Interstitial oxygen in monoclinic Ga2O3 (charge 0, at a 3-fold site of O, C1 symmetry, atom: the defect's O, with 1 O and 1 Ga as neighbours) was studied in DFT-r2SCAN, where its bond angle O-O-Ga equals 108 degrees.